r²SCAN run on CoWP2 (P63/mmc) finished: formation energy = -0.51 eV atom⁻¹
rMS-RPBEl run on Au2AgZn (P4/mmm) finished: density of states N(E) averaged over approximately EF ± 0.2 eV = 0.265 states/eV per atom, mean Fermi velocity ⟨vF⟩ = 11.45 10⁵ m/s